Simulation summary

* rutile TiO2 [P42/mnm]: MACE-MPA-0 (machine-learned potential) bulk modulus 199 GPa; vs experiment: bulk modulus 217.1 GPa (rutile)
* AuPS2 [Pm]: rev-vdW-DF2 bulk modulus 29 GPa
* AgGaIn<sub>2</sub>Sc<sub>4</sub> [R-3m]: PET-OMAD-S (machine-learned potential) bulk modulus 76 GPa
* Ca2SiTe2Se2 [Cmmm]: GGA-PBEsol bulk modulus 33 GPa
* ordered In<sub>0.25</sub>Ga<sub>0.75</sub>S [Cm]: rev-vdW-DF2 bulk modulus 32 GPa
* LuS<sub>2</sub> [C2/m]: HSE bulk modulus 79 GPa
* GePt<sub>2</sub>Si<sub>3</sub>Ti<sub>4</sub> [Amm2]: PET-MAD-S 1.6 (machine-learned potential) bulk modulus 151 GPa
* Cu<sub>2</sub>MnTi<sub>6</sub>V<sub>6</sub> [Fmmm]: PET-OMat-S (machine-learned potential) bulk modulus 138 GPa
* CN<sub>2</sub>Nb<sub>2</sub>Zr [P-3m1]: GGA-PBEsol bulk modulus 300 GPa
* MoN<sub>2</sub>Na<sub>4</sub>S<sub>2</sub> [P-1]: PET-MAD-S 1.6 (machine-learned potential) bulk modulus 31 GPa
* In<sub>2</sub>Mg<sub>5</sub>Pd [I4/mmm]: GGA-PBEsol bulk modulus 58 GPa
* Cd2Zn3Hg3S6Se2 [P1]: MACE-MPA-0 (machine-learned potential) bulk modulus 52 GPa
* CaHfIrGa [F-43m]: HSE bulk modulus 134 GPa
* Cd<sub>4</sub>MgSe<sub>2</sub>Te<sub>3</sub> [R3m]: PET-MAD-S 1.6 (machine-learned potential) bulk modulus 40 GPa
* AlFeMnMo [F-43m]: MACE-MPA-0 (machine-learned potential) bulk modulus 194 GPa
* CdHg4Se3STe [C2221]: PET-OMat-S (machine-learned potential) bulk modulus 41 GPa
* AlCd<sub>2</sub>CuSe<sub>4</sub> [I-4]: GGA-PBEsol bulk modulus 62 GPa
* Co<sub>3</sub>Nb<sub>2</sub>Ru [P6<sub>3</sub>/mmc]: PET-OMat-S (machine-learned potential) bulk modulus 219 GPa
* Sr2Pt4Zn3Al [P-4m2]: GGA-PBEsol bulk modulus 105 GPa
* Ge<sub>2</sub>NiPd<sub>3</sub>Si<sub>2</sub>Ti<sub>2</sub> [C2]: PET-OMat-S (machine-learned potential) bulk modulus 139 GPa
* Ga<sub>2</sub>MnNi<sub>3</sub> [P-3m1]: GGA-PBEsol bulk modulus 177 GPa
* Al<sub>5</sub>Co<sub>2</sub>NiRu<sub>2</sub> [R-3m]: r²SCAN bulk modulus 204 GPa
* In6Al2Sb3P3As2 [Cm]: PET-OMAD-S+D3(BJ) (machine-learned potential) bulk modulus 58 GPa
* InAl2PSb2 [Imm2]: HSE bulk modulus 60 GPa